Simulation summary

At the HSE06 level, Si on C's site near the interface of nitrided SiO2 on the polar faces of 4H-SiC (0.7 Å into the 4H-SiC from interface 1, the Si face, (0001), of 4H-SiC against nitrided SiO2, at a site bonded to 4 Si) (remark: one site in one model; a metastable level; includes a wider rearrangement of the stack; its rebonding leaves an atom further out short of a bond; not converged with the cell's size; this method missed its lab check) shows a transition level above valence band of 4H-SiC (+4/+3) of 0.40 eV, a transition level below conduction band of 4H-SiC (+4/+3) of 2.73 eV, a transition level above valence band of amorphous SiO2 (+4/+3) of 2.96 eV and a transition level below conduction band of amorphous SiO2 (+4/+3) of 4.51 eV.